First-principles data

ordered CoI0.5Cl1.5, 2D form by optB86b-vdW (remark: doubtful: it includes the strain energy of another functional's geometry) → energy of mixing from CoCl2 and CoI2 as such sheets 22.01 meV/atom